First-principles data

The etch step (*Ge)3GeBr + HCl(g) → (*Ge)2GeBrCl + *GeH (HCl breaking the Ge-Ge back bond) on Ge(111) with a full layer of Br, one on each top Ge atom (1.25 nm² cell) was studied in transition-state theory on HSE06-D3(BJ)//r2SCAN+rVV10 (remark: r2SCAN+rVV10 missed its lab check on barriers), where its log10 of the rate of crossing the barrier in s⁻¹ (from the gas at 1 Torr, per free site, 25 °C) equals -50.8, its log10 of the rate of crossing the barrier in s⁻¹ (from the gas at 1 Torr, per free site, 250 °C) equals -27.9, its log10 of the rate of crossing the barrier in s⁻¹ (from the gas at 1 Torr, per free site, 600 °C) equals -15.6, its log10 of the rate constant of crossing the barrier in s⁻¹ (from the adsorbed state, 25 °C) equals -45.1 and its log10 of the rate constant of crossing the barrier in s⁻¹ (from the adsorbed state, 250 °C) equals -21.2.
The reaction O-H* + SiMe4 → O-SiMe3* + CH4 (first ligand exchange) on a-SiO2 surface with an areal OH density of 4.1 × 10¹⁴ cm⁻² (1.45 nm² cell) was studied in transition-state theory on r2SCAN+rVV10 (remark: this method missed its lab check on barriers; one patch of a glass that a learned potential made; the reference surface relaxed to a lower form), where its log10 of the rate of crossing the barrier in s⁻¹ (from the gas at 1 Torr, per free site, 100 °C) equals -11.8, its log10 of the rate of crossing the barrier in s⁻¹ (from the gas at 1 Torr, per free site, 200 °C) equals -8.9, its log10 of the rate of crossing the barrier in s⁻¹ (from the gas at 1 Torr, per free site, 300 °C) equals -7.0, its log10 of the rate of crossing the barrier in s⁻¹ (from the gas at 1 Torr, per free site, 400 °C) equals -5.6, its log10 of the rate constant of crossing the barrier in s⁻¹ (from the adsorbed state, 100 °C) equals -7.6 and its log10 of the rate constant of crossing the barrier in s⁻¹ (from the adsorbed state, 200 °C) equals -3.2.